Task: estimate the DFT-r2SCAN result for ZrMnAs (space group P-62m).
Answer: As 4p orbital occupancy per atom 3.8 and As 4p-band center vs. E$_{F}$ (occupied states) -4.67 eV

Q: What does r2SCAN shifted to the HSE06 gap give for Na2PO2N (space group Cmc21)?
A: The static index of refraction (electronic only) is 1.60, the optical dielectric constant is 2.57, the real part of the complex refractive index at 589 nm is 1.62, the double refraction at long wavelengths is 0.044, the Δn(589 nm) is 0.048 and the V$_{d}$ is 59.

Q: What does DFT-r2SCAN give for Fe$_{2}$P$_{3}$Se (space group Pm, no. 6)?
A: The Fe 3d PDOS at E$_{F}$ (states/eV/Fe atom) is 0.29, the P 3p PDOS at E$_{F}$ (states/eV/P atom) is 0.075 and the Se 4p PDOS at E$_{F}$ (states/eV/Se atom) is 0.12.

Task: estimate the DFT-r2SCAN result for the tantalum niobium boride Ta$_{2}$NbB$_{4}$ (space group Immm, no. 71).
Answer: average net Bader charge per Ta atom 1.16 e, average net Bader charge per Nb atom 1.42 e and average net Bader charge per B atom -0.94 e

Q: What does r2SCAN+rVV10 shifted to the HSE06 gap give for the rubidium calcium thorium sulfide Rb$_{2}$CaThS$_{4}$ (space group P2/m, no. 10)?
A: The static index of refraction (electronic only) is 2.10, the optical dielectric constant is 4.40, the real part of the complex refractive index at 589 nm is 2.19, the double refraction at long wavelengths is 0.090, the Δn(589 nm) is 0.110 and the V$_{d}$ is 16.

Task: estimate the DFT-r2SCAN result for intermetallic ZrTa$_{3}$Ni$_{2}$ (space group Fmm2, no. 42).
Answer: theoretical E$_{g}$ (with SOC) 0.00 eV

Task: estimate the DFT-r2SCAN result for intermetallic AgAu$_{7}$Al$_{2}$ (space group I4/mmm, no. 139) (remark: metallic, and in good metals electrons carry most of the heat).
Answer: ratio of bulk modulus to shear modulus 6.01, longitudinal speed of sound 3.28 km/s, transverse sound velocity 1.21 km/s, average sound speed v$_{avg}$ 1.38 km/s, Debye temperature (Θ$_{D}$) 156 K and minimum lattice thermal conductivity 0.46 W/m·K

Task: estimate the DFT-r2SCAN result for the lanthanum tin carbide La$_{4}$Sn$_{2}$C (space group I4/mmm, no. 139).
Answer: density of states at the Fermi level with spin-orbit coupling 0.13 per eV per atom

Task: estimate the DFT-r2SCAN result for Ba3Ag2Al4 (space group C2/m).
Answer: 11 component of the elastic stiffness tensor in Voigt notation 65.1 GPa, 12 component of the elastic stiffness tensor in Voigt notation 18.1 GPa, 13 component of the elastic stiffness tensor in Voigt notation 22.3 GPa, 22 component of the elastic stiffness tensor in Voigt notation 83.9 GPa, 23 component of the elastic stiffness tensor in Voigt notation 15.3 GPa and 33 component of the elastic stiffness tensor in Voigt notation 66.3 GPa

Task: estimate the r2SCAN with spin–orbit coupling result for the bismuth vanadium oxide BiVO$_{4}$ (space group Pnna, no. 52).
Answer: energy separation of the spin-split valence bands 0.00 meV, valence-band spin-splitting strength α$_{v}$ 0.00 eV Å, conduction-band spin splitting 0.00 meV and CB spin-splitting coefficient α 0.00 eV Å

Q: What does DFT-r2SCAN give for PdAg4Au3 (space group C2/m)?
A: The lightness in the CIE L*a*b* color space is 84, the a* coordinate in CIELAB color space is 1, the b* value is 10 and the metric chroma C*$_{ab}$ is 11.

Q: What does r2SCAN+rVV10 give for the sodium promethium chloride Na$_{3}$PmCl$_{6}$ (space group R3, no. 146) (remark: 4f levels left out)?
A: The theoretical smallest direct gap is 5.70 eV.

Task: estimate the r2SCAN+rVV10 shifted to the HSE06 gap result for C$_{7}$H$_{12}$O$_{6}$ (space group P2$_{1}$, no. 4).
Answer: direct optical absorption onset E$_{onset}$ at 1 μm⁻¹ 5.90 eV, theoretical excess of the optical onset over the energy gap 0.12 eV, direct optical absorption onset E$_{onset}$ at 10 μm⁻¹ 7.68 eV, linear absorption coefficient (direct transitions, 589 nm) 0.00 per μm and theoretical maximum power conversion efficiency of a 0.5 μm thick solar cell from direct absorption 0.0 %

Task: estimate the DFT-r2SCAN result for Ho (space group R-3m, no. 166).
Answer: reflectance trough wavelength 540 nm and reflectance at the local minimum of the reflection spectrum 53 %

Q: What does DFT-r2SCAN give for NbCr2P (space group Cmcm)?
A: The Nb 4d PDOS at E$_{F}$ (states/eV/Nb atom) is 0.68, the Cr 3d PDOS at E$_{F}$ (states/eV/Cr atom) is 0.65 and the P 3p PDOS at E$_{F}$ (states/eV/P atom) is 0.063.

Q: What does r2SCAN+U give for Fe$_{3}$V$_{2}$Sb(PO$_{4}$)$_{6}$ (space group R3, no. 146)?
A: The E above hull is 65 meV/atom, the ρ is 3.61 g/cc and the SOC-corrected formation energy is -2.245 eV atom⁻¹.

Q: What does DFT-r2SCAN give for Sc$_{8}$As$_{3}$Se$_{4}$S (space group R-3m, no. 166)?
A: The resistivity–mean free path product along the worst axis is 23.9 ×10⁻¹⁶ Ω m².

Task: estimate the DFT-HSE06 result for Cu5O2(PO4)2 (space group P-1).
Answer: theoretical energy gap 3.41 eV

Task: estimate the DFT-r2SCAN result for SnTaS2 (space group P-6m2).
Answer: mean Bader basin volume V$_{Bader}$ of Sn 27.4 Å3, mean Bader basin volume V$_{Bader}$ of Ta 13.1 Å3 and mean Bader basin volume V$_{Bader}$ of S 21.8 Å3

Q: What does DFT-r2SCAN give for intermetallic Ta$_{2}$Nb$_{8}$Rh (space group C2/m, no. 12)?
A: The Ta 5d PDOS at E$_{F}$ (states/eV/Ta atom) is 0.95, the Nb 4d PDOS at E$_{F}$ (states/eV/Nb atom) is 0.86 and the Rh 4d PDOS at E$_{F}$ (states/eV/Rh atom) is 0.31.

Task: estimate the r2SCAN+rVV10 result for the palladium telluride PdTe$_{2}$ (space group Pnma, no. 62).
Answer: mean Bader basin volume V$_{Bader}$ of Pd 18.6 Å3 and mean Bader basin volume V$_{Bader}$ of Te 28.0 Å3

Task: estimate the r2SCAN+rVV10 result for the 119Sn Mössbauer parameters of thallium bismuth tin sulfide TlBiSnS$_{3}$ (space group P2$_{1}$/m, no. 11).
Answer: δ(Sn) relative to CaSnO$_{3}$ or SnO$_{2}$ 3.36 mm/s, quadrupolar splitting for Sn 1.13 mm/s, Sn-site V$_{zz}$ -13.5 ×10²¹ V/m² and electric field gradient asymmetry η at the tin nucleus 0.22

Q: What does DFT-r2SCAN give for Ca6Pd5Cu (space group Immm)?
A: The Pd 4d orbital occupancy per atom is 9.7, the Pd 4d-band center vs. E$_{F}$ (occupied states) is -2.71 eV, the Cu 3d orbital occupancy per atom is 9.9 and the Cu 3d-band center vs. E$_{F}$ (occupied states) is -2.73 eV.

Q: What does r2SCAN+rVV10 give for C$_{20}$H$_{20}$N$_{6}$NiO$_{10}$ (space group P-1, no. 2)?
A: The E above hull is 292 meV/atom, the E$_{coh}$ is 4.93 eV atom⁻¹ and the ρ is 1.79 g/cc.

Task: estimate the r2SCAN+U shifted to the HSE06 gap result for RbGdFeO3 (space group P21/m).
Answer: theoretical excess of the optical onset over the energy gap 0.16 eV, direct optical absorption onset E$_{onset}$ at 10 μm⁻¹ 4.11 eV, linear absorption coefficient (direct transitions, 589 nm) 0.00 per μm and theoretical maximum power conversion efficiency of a 0.5 μm thick solar cell from direct absorption 8.4 %

Task: estimate the DFT-r2SCAN result for BaPt2Ga4 (space group Immm).
Answer: modulus of rigidity (G) 47.2 GPa, Young's modulus of elasticity 121 GPa, Poisson's ratio 0.28, ρ 9.94 g/cc, bulk modulus B 88.4 GPa and universal anisotropy 0.91

Task: estimate the r2SCAN+rVV10 result for the potassium manganese tin telluride K$_{2}$MnSnTe$_{4}$ (space group I-42m, no. 121).
Answer: average electron effective mass 0.44 m0

Q: What does DFT-r2SCAN give for Nb2Ni2Sn (space group P42/mnm)?
A: The density of states at the Fermi level is 0.76 per eV per atom.

Q: What does r2SCAN+rVV10 give for Ba3BAsS7 (space group Pnma)?
A: The energy offset between the first and second valence bands is 0.00 eV.

Q: What does r2SCAN+rVV10 give for the barium terbium telluride BaTb$_{2}$Te$_{4}$ (space group Pnma, no. 62)?
A: The bulk elastic modulus is 44 GPa.

Task: estimate the DFT-r2SCAN result for Cs2UO2F4 (space group C2/m).
Answer: d$_{NN}$(U–O) 1.82 Å, d$_{NN}$(U–F) 2.20 Å and d$_{NN}$(Cs–F) 3.06 Å

Task: estimate the DFT-r2SCAN result for the iron platinum phosphide FePt$_{5}$P (space group P4/mmm, no. 123).
Answer: unscreened plasma frequency 2.14 eV, root-mean-square Fermi velocity 3.11 ×10⁵ m/s, ρ$_{0}$ × λ 39.8 ×10⁻¹⁶ Ω m², smallest principal plasma frequency 2.07 eV, maximum plasma frequency 2.28 eV and resistivity × MFP along the best axis 38.7 ×10⁻¹⁶ Ω m²